At the MACE-MPA-0 (machine-learned potential) level, GeSi3 (R3m) shows a formation energy of 0.01 eV/atom.

At the DFT-LDA level, Ir2NiRuAl4 (Cmmm) shows a formation energy of -0.85 eV/atom.

According to SCAN, TlGaSb2 (P4/mmm) has a formation energy of 0.18 eV/atom.

According to SevenNet-0 (machine-learned potential), beta-GaAlO3 (C2/m) has a formation energy of -2.47 eV/atom.

At the GGA-PBE level, HfNbO4 (C2/m) shows a formation energy of -2.96 eV/atom.

At the GGA-PBE level, Ni2SiGe2 (P63/mmc) shows a formation energy of -0.23 eV/atom.

At the r2SCAN meta-GGA level, Ga4NPAs2 (I-4) shows a formation energy of -0.41 eV/atom.

At the WC level, Ag3Cu3Sn2 (Pm) (remark: doubtful: it includes the strain energy of another functional's geometry) shows a formation energy of 0.02 eV/atom.